DFT results

clean (001) face of TiSi₂ in the C54 structure, surface Ti atom (bonded to 8 Si, and to Si and Br of the adsorbate; level with the adsorbate-free surface's top heavy atom; one of 2 alike) beside reacted SiBr4 (split into Br2Si (on Si and Ti) and 2 × Br (on Ti)), adsorbed at a surface density of 0.64 × 10¹⁴ per cm²
functional: r2SCAN+rVV10
remark: the thin slab distorts; the surface is metastable, as it has a lower form; other products may be lower
shortest Ti–Si bond length: 2.53 angstrom
d_max(Ti–Si): 3.00 angstrom
Ti(surface)-Si(adsorbate) bond distance: 2.79 angstrom
Ti(surface)-Br(adsorbate) bond distance: 2.85 angstrom